DFT results

- SrCaTi2O6 (I-42m, No. 121), neutral Ti_Sr defect, 40-atom cell, from the pure elements: PET-OMat-S (machine-learned potential) formation enthalpy 3.4 eV
- ordered Ge0.75Si0.25O2 (C2/m, No. 12), neutral Ge_Si defect, 48-atom cell, from the pure elements: r2SCAN+rVV10 (remark: doubtful: it includes the strain energy of another functional's geometry) formation enthalpy 3.1 eV